Calculated properties

| Crystal | Theory | Remark | Defect formation energy [eV] |
|---|---|---|---|
| threefold-coordinated oxygen vacancy adjacent to Sc in HfO<sub>2</sub> at Δμ(O) = −2 eV | VASP (PBEsol, Makov-Payne) | Fermi level 2 eV below the conduction edge | 2.07 |